Simulation summary

formula & space group & case & theory & remark & EA [eV] \\
\hline
KPdH & Cmcm & (100) slab, 10.9 Å film & HSE06 & - & 2.10 \\
ordered AlP0.8Sb0.2 & I-4 & (100) slab, 8.8 Å film & BLYP+D3 & - & 3.94 \\
Ni2Ge3O8 & C2/m & (110) slab, 4.9 Å film & vdW-DF2 & - & 5.82 \\
ordered In0.5Al0.5S & C2/m & (110) slab, 15.2 Å film & rev-vdW-DF2 & - & 4.71 \\
HfZr2S3Se3 & - & neutral v_Zr (site 2 of 2) in a sheet, 27-atom cell & LDA & doubtful & 5.23 \\
ScPS4 & - & Sn substituting for Sc in a sheet, 1 in 6 & LDA & doubtful & 5.70 \\
ordered CdSe0.5Te0.5 & Pmc2_1 & (010) slab, 7.7 Å film & r²SCAN & - & 4.12 \\
V3PO7 & R3m & (11-20) slab, 4.0 Å film & PBEsol & - & 3.60 \\
InGa5Te3Se3 & - & neutral v_Se (site 1 of 3) in a sheet, 36-atom cell & HISS & doubtful & 3.43 \\
BaNbRhO6 & P312 & (11-20) surface, 10.5 Å film & LDA & - & 5.86 \\
In2AsBi & I-42d & (110) slab, 4.6 Å film & HSE06 & - & 3.36 \\
ZrS2 & R-3m & two-dimensional structure, 5 layers & HISS & - & 5.25 \\